Within DFT-LDA, NbRh₂Al in P4/mmm is found to have a calculated energy band gap of 0.00 eV.
the Ba₅O₄(101) surface in I4/m (9.3 Å thick film) was studied in AM05, where its calculated energy band gap equals 0.00 eV.
Within HSE06 hybrid DFT, the (110) surface of Mn5Fe2Ni3 in Cmmm (9.3 Å film) is found to have a calculated energy band gap of 0.00 eV.
the Y₂Ni₂Ga(010) surface in Immm (13.2 Å thick film) was studied in DFT (PBEsol), where its calculated energy band gap equals 0.00 eV.
The (0001) surface of PtCu3 in P63/mmc (4.2 Å film) was studied in HSE06 hybrid DFT, where its calculated energy band gap equals 0.00 eV. As measured, bulk PtCu3 (disordered fcc (A1), Fm-3m) has a band gap of 0 eV (metallic, no gap).
TlAsTe₂ in R3m was studied in r2SCAN meta-GGA, where its calculated energy band gap equals 0.56 eV. Experimentally, TlAsTe2 (amorphous) has an optical gap of 0.62 eV (300 K).
the RbBa₂TaO₅(100) surface in Immm (8.1 Å thick film) was studied in HSE06 hybrid DFT, where its calculated energy band gap equals 3.45 eV.
Within HSE06 hybrid DFT, the (110) surface of ScPtPdIn in F-43m (6.9 Å film) is found to have a calculated energy band gap of 0.00 eV.
Within HSE06 hybrid DFT, the (100) surface of PdCu3 in I4/mmm (5.5 Å film) is found to have a calculated energy band gap of 0.00 eV. In the lab, bulk PdCu3 (Fm-3m) shows a band gap of 0 eV (a metal, no gap).
Y₄CS₃ in I4/mmm was studied in HSE06 hybrid DFT, where its calculated energy band gap equals 0.00 eV.
The (001) surface of VW in Imma (8.7 Å film) was studied in r2SCAN meta-GGA, where its calculated energy band gap equals 0.00 eV.
the Co₃Ga(100) surface in I4/mmm (3.6 Å thick film) was studied in PBEsol+DMFT, where its calculated energy band gap equals 0.00 eV.